DFT results

## Ga2O3 in the amorphous state, O atom (neighbours Ga at 1.79 Å (which has 3 O), Ga at 1.90 Å (5 O), Ga at 2.21 Å (5 O); 2.64 Å from the defect) at an O vacancy holding one H (charge 0; as H on metal; the missing O was bonded to 3 Ga; nearest metals Ga at 1.1 Å, Ga at 1.8 Å, Ga at 3.0 Å, Ga at 3.5 Å and Ga at 3.7 Å)
HSE06 on r2SCAN geometries results
remark: not checked against measurements; a learned potential made the glass; this form is never the stable one in HSE06
isotropic ¹⁷O hyperfine constant a_iso: -32.1 MHz
principal ¹⁷O HFCC (smallest in magnitude): -14.6 MHz
principal ¹⁷O HFCC (middle in magnitude): -15.3 MHz
¹⁷O hyperfine coupling A_zz (largest-magnitude principal value): -66.3 MHz